compound & symmetry & functional & cell volume per atom [Å³/atom] \\
\hline
tetragonal LiSr₄Si₄N₈F & P4nc & DFT-r2SCAN & 13.3 \\
rhombohedral ThUO₄ & R3̄m & r²SCAN+U & 14.2 \\
tetragonal Ag₁₂Au₃Sn & P4/mmm & DFT-r2SCAN & 17.7 \\
orthorhombic BaPd₄P₂ & Cmmm & DFT-r2SCAN & 19.2 \\
monoclinic Hf₂RhAu₆ & C2/m & DFT-r2SCAN & 17.6 \\
tetragonal RbTl₂CuBr₅ & I4cm & r²SCAN+U+rVV10 & 30.5 \\
MoPt3 & P4/mmm & DFT-r2SCAN & 15.2 \\
tetragonal LaAu₂Sn₂ & I4/mmm & DFT-r2SCAN & 24.5 \\
tetragonal Sc₄Co₃Cu & P4/mmm & DFT-r2SCAN & 15.9 \\
tetragonal Ni₂RhPt & I4̄m2 & DFT-r2SCAN & 12.8 \\
rhombohedral Cs₄GeCl₆ & R3̄c & r²SCAN+rVV10 & 35.4 \\
orthorhombic BaCu₂CoSe₄ & Ama2 & DFT-r2SCAN & 24.5 \\